Simulation summary

At the SevenNet-l3i5 (machine-learned potential) level, Mg2HfPt3 (space group P-3m1) shows an elastic constant C11 of 174.0 GPa, an elastic constant C12 of 137.3 GPa, an elastic constant C13 of 84.89 GPa, an elastic constant C33 of 190.7 GPa and an elastic constant C44 of 8.04 GPa.

According to SevenNet-l3i5 (machine-learned potential), Ca₃V₂O₈ (space group R3̄m, rhombohedral) has an elastic constant C11 of 109.6 GPa, an elastic constant C12 of 58.23 GPa, an elastic constant C13 of 79.03 GPa, an elastic constant C33 of 226.6 GPa and an elastic constant C44 of -48.12 GPa.

At the HSE level, Hf₇Ta (space group Im3̄m, cubic) (remark: doubtful: the cell is unstable against strain in DFT) shows an elastic constant C11 of 53.89 GPa, an elastic constant C12 of 131.8 GPa and an elastic constant C44 of 50.34 GPa.

At the SevenNet-l3i5 (machine-learned potential) level, Cs₂PbCl₆ (space group P3̄m1, trigonal) (remark: doubtful: it relaxed to a cell whose proportions differ from the given one's by over 8%) shows an elastic constant C11 of 17.65 GPa, an elastic constant C12 of 8.03 GPa, an elastic constant C13 of 4.93 GPa, an elastic constant C33 of 5.53 GPa and an elastic constant C44 of -0.08 GPa.

According to MACE-MPA-0 (machine-learned potential), Cs₂Rb₂OBr₂ (space group I4/mmm, tetragonal) has an elastic constant C11 of 21.48 GPa, an elastic constant C12 of 4.57 GPa, an elastic constant C13 of 3.22 GPa, an elastic constant C33 of 12.88 GPa, an elastic constant C44 of -0.16 GPa and a highest zone-centre vibration of the computed cell of 224.5 cm⁻¹.

According to PET-OMAD-S (machine-learned potential), SrScP (space group P4/nmm, tetragonal) has an elastic constant C11 of 77.05 GPa, an elastic constant C12 of 21.90 GPa, an elastic constant C13 of 18.97 GPa, an elastic constant C33 of 54.96 GPa and an elastic constant C44 of -1.92 GPa.

According to SevenNet-0 (machine-learned potential), Na2MnH6 (space group Fm-3m) has an elastic constant C11 of 4.92 GPa, an elastic constant C12 of 8.85 GPa, an elastic constant C44 of -4.82 GPa and a highest zone-centre vibration of the computed cell of 1715 cm⁻¹.

At the CHGNet 0.3.0 (machine-learned potential) level, ScVO₃ (space group R3̄, rhombohedral) shows an elastic constant C11 of 190.1 GPa, an elastic constant C12 of 140.3 GPa, an elastic constant C13 of 113.0 GPa, an elastic constant C33 of 187.1 GPa and an elastic constant C44 of 4.93 GPa.

According to GGA-PBEsol, Ir₂InO₆ (space group P3̄1m, trigonal) (remark: doubtful: the cell is unstable against strain in DFT) has an elastic constant C11 of 77.99 GPa, an elastic constant C12 of 299.8 GPa, an elastic constant C13 of 143.4 GPa, an elastic constant C33 of 171.6 GPa and an elastic constant C44 of 76.33 GPa.

At the r²SCAN level, InNbO4 (space group I41/a) (remark: doubtful: the cell is unstable against strain in DFT) shows an elastic constant C11 of 267.0 GPa, an elastic constant C12 of 193.6 GPa, an elastic constant C13 of 91.07 GPa, an elastic constant C33 of 190.7 GPa and an elastic constant C44 of 9.11 GPa.

According to PET-MAD-S 1.6 (machine-learned potential), LaAu₂ZnGa₂ (space group P3̄m1, trigonal) has an elastic constant C11 of 139.1 GPa, an elastic constant C12 of 85.95 GPa, an elastic constant C13 of 51.24 GPa, an elastic constant C33 of 117.8 GPa and an elastic constant C44 of -8.87 GPa.

According to PET-OMat-S (machine-learned potential), Fe₃CoNi (space group R3m, rhombohedral) (remark: not the ground state) has an elastic constant C11 of 215.4 GPa, an elastic constant C12 of 140.1 GPa, an elastic constant C13 of 98.11 GPa, an elastic constant C33 of 299.8 GPa and an elastic constant C44 of -93.05 GPa.

At the SevenNet-l3i5 (machine-learned potential) level, MgCd8 (space group I4/mmm) shows an elastic constant C11 of 40.55 GPa, an elastic constant C12 of 41.53 GPa, an elastic constant C13 of 33.49 GPa, an elastic constant C33 of 46.85 GPa and an elastic constant C44 of -0.70 GPa.

At the GGA-PBEsol level, Fe2CoNi (space group R3m) (remark: doubtful: the cell is unstable against strain in DFT) shows an elastic constant C11 of 193.3 GPa, an elastic constant C12 of 85.33 GPa, an elastic constant C13 of 39.80 GPa, an elastic constant C33 of 278.1 GPa and an elastic constant C44 of -39.47 GPa.

According to GGA-PBEsol, MgZn₂SnSe₄ (space group I4̄2m, tetragonal) (remark: doubtful: the cell is unstable against strain in DFT) has an elastic constant C11 of 57.66 GPa, an elastic constant C12 of 45.20 GPa, an elastic constant C13 of 44.71 GPa, an elastic constant C33 of 68.02 GPa and an elastic constant C44 of -29.39 GPa.

According to PET-OMAD-S (machine-learned potential), CaPt₂GeSi (space group P4/nmm, tetragonal) has an elastic constant C11 of 161.9 GPa, an elastic constant C12 of 81.54 GPa, an elastic constant C13 of 118.4 GPa, an elastic constant C33 of 175.6 GPa and an elastic constant C44 of 40.26 GPa.

At the SevenNet-0 (machine-learned potential) level, TaCuZn₂ (space group Cmmm, orthorhombic) shows an elastic constant C11 of 130.6 GPa, an elastic constant C12 of 154.3 GPa, an elastic constant C13 of 132.0 GPa, an elastic constant C33 of 133.8 GPa and an elastic constant C44 of 47.21 GPa.

At the MACE-MPA-0 (machine-learned potential) level, Bi₂PbSnO₆ (space group R3, rhombohedral) (remark: doubtful: the cell is unstable against strain in DFT) shows an elastic constant C11 of 103.9 GPa, an elastic constant C12 of 113.1 GPa, an elastic constant C13 of 59.20 GPa, an elastic constant C33 of 78.89 GPa and an elastic constant C44 of 18.57 GPa.

According to r²SCAN, Hf₃SnO₈ (space group P4̄3m, cubic) (remark: doubtful: two programs disagree under PBEsol) has an elastic constant C11 of 353.6 GPa, an elastic constant C12 of 191.8 GPa and a transverse speed of sound in a polycrystal of 2.199 km/s.

At the GGA-PBEsol level, Zr3N2 (space group R3m) (remark: doubtful: the cell is unstable against strain in DFT) shows an elastic constant C11 of 329.7 GPa, an elastic constant C12 of 92.95 GPa, an elastic constant C13 of 123.2 GPa, an elastic constant C33 of 339.7 GPa and an elastic constant C44 of -16.05 GPa.

According to PET-OMat-S (machine-learned potential), Ba₈Ir₄CuAu₃ (space group R3m, rhombohedral) has an elastic constant C11 of 51.84 GPa, an elastic constant C12 of 24.69 GPa, an elastic constant C13 of -0.82 GPa, an elastic constant C33 of -1.68 GPa, an elastic constant C44 of -0.44 GPa and a highest zone-centre vibration of the computed cell of 180.3 cm⁻¹.

According to r2SCAN+D3(BJ), ZrW₂O₈ (space group P3̄m1, trigonal) (remark: doubtful: the cell is unstable against strain in DFT) has an elastic constant C11 of 94.96 GPa, an elastic constant C12 of 93.39 GPa, an elastic constant C13 of 25.38 GPa, an elastic constant C33 of 15.54 GPa and an elastic constant C44 of -7.18 GPa.

According to MACE-MPA-0+D3(BJ) (machine-learned potential), KAg₃ZrSe₄ (space group P4̄3m, cubic) has an elastic constant C11 of 49.42 GPa, an elastic constant C12 of 29.54 GPa and an elastic constant C44 of -6.64 GPa.

At the MACE-MPA-0+D3(BJ) (machine-learned potential) level, K₂TlFeO₄ (space group I4̄, tetragonal) (remark: not the ground state) shows an elastic constant C11 of 93.80 GPa, an elastic constant C12 of 32.63 GPa, an elastic constant C13 of 35.84 GPa, an elastic constant C33 of 35.41 GPa and an elastic constant C44 of 19.95 GPa.

According to PET-OMAD-S (machine-learned potential), KNa₂VSe₄ (space group I4̄2m, tetragonal) (remark: doubtful: the cell is unstable against strain in DFT) has an elastic constant C11 of 41.71 GPa, an elastic constant C12 of 16.57 GPa, an elastic constant C13 of 13.62 GPa, an elastic constant C33 of 22.69 GPa and an elastic constant C44 of 4.06 GPa.

At the SevenNet-0 (machine-learned potential) level, InAl₅ (space group P4/mmm, tetragonal) shows an elastic constant C11 of 83.93 GPa, an elastic constant C12 of 52.99 GPa, an elastic constant C13 of 51.33 GPa, an elastic constant C33 of 77.09 GPa and an elastic constant C44 of -0.38 GPa.

At the MACE-MPA-0 (machine-learned potential) level, Zn4Al (space group R-3m) shows an elastic constant C11 of 65.82 GPa, an elastic constant C12 of 58.93 GPa, an elastic constant C13 of 58.09 GPa, an elastic constant C33 of 95.29 GPa and an elastic constant C44 of 19.28 GPa.

At the PET-OMAD-S (machine-learned potential) level, HfZrNb₂Si₂ (space group I4mm, tetragonal) shows an elastic constant C11 of 164.9 GPa, an elastic constant C12 of 168.2 GPa, an elastic constant C13 of 89.20 GPa, an elastic constant C33 of 287.4 GPa and an elastic constant C44 of 79.62 GPa.

According to PET-OMat-S (machine-learned potential), Au₂InSn (space group R3m, rhombohedral) has an elastic constant C11 of 62.72 GPa, an elastic constant C12 of 63.43 GPa, an elastic constant C13 of 64.50 GPa, an elastic constant C33 of 77.58 GPa and an elastic constant C44 of 21.60 GPa.

According to GGA-PBEsol, NbNO (space group I4₁md, tetragonal) (remark: doubtful: two programs disagree under PBEsol) has an elastic constant C11 of 438.3 GPa, a Poisson's ratio (Hill average) of 0.355 and a longitudinal speed of sound in a polycrystal of 7.264 km/s.

At the PET-OMAD-S (machine-learned potential) level, LaGa3Al (space group I4mm) (remark: doubtful: it relaxed to a cell whose proportions differ from the given one's by over 8%) shows an elastic constant C11 of 68.37 GPa, an elastic constant C12 of 81.73 GPa, an elastic constant C13 of 36.81 GPa, an elastic constant C33 of 127.7 GPa and an elastic constant C44 of 0.13 GPa.

According to GGA-PBEsol, SrRuSn₃ (space group I4mm, tetragonal) (remark: doubtful: the cell is unstable against strain in DFT) has an elastic constant C11 of 54.28 GPa, an elastic constant C12 of 95.67 GPa, an elastic constant C13 of 60.99 GPa, an elastic constant C33 of 104.2 GPa and an elastic constant C44 of 18.29 GPa.